| formula | space group | method | remark | formation energy referenced to the Fm-3m phases of Sr2TlTaO6 and Ba2TlTaO6 [meV/atom] |
|---|---|---|---|---|
| BaSrTlTaO6 | F-43m | PBEsol | doubtful: the cell and its end members may not have kept one structure | 2.174 |